DFT results

| Compound | Space group | System | Method | PBEsol ω_min over optical phonons at Γ and cell-doubling phonons [cm-1] |
|---|---|---|---|---|
| CsHoZnTe3 | Cmcm | - | PBEsol | 10 |
| Cs3AgTe2 | Cmcm | element: Cs | PBEsol | -15 |
| CsYZnSe3 | No. 63 | element: Cs | PBEsol | 15 |